Simulation summary

| crystal | space group | case | functional | result |
|---|---|---|---|---|
| FeAlO(PO4) | P21/c, No. 14 | - | r²SCAN+U | volume 13 Å³ per atom |
| Ni5Pd3 | P4/mmm, No. 123 | - | DFT-PBEsol | electron phonon coupling lambda (carriers by spin, minority) 0.43; transport electron phonon coupling (carriers by spin, minority) 0.49 |
| Tl2P2S6 | Immm, No. 71 | - | DFT (r2SCAN) | rms displacement at 298 K (Tl, a) 0.245 Å; rms displacement at 298 K (Tl, b) 0.194 Å; rms displacement at 298 K (Tl, c) 0.214 Å; rms displacement at 298 K (P, a) 0.143 Å; rms displacement at 298 K (P, b) 0.147 Å; rms displacement at 298 K (P, c) 0.122 Å |
| CrPTeS3 | C2/m, No. 12 | at 300 K | r²SCAN+rVV10 | median speed (heat carriers along the worst direction) 1.2 km/s; median lifetime (heat carriers along the worst direction) 43 ps |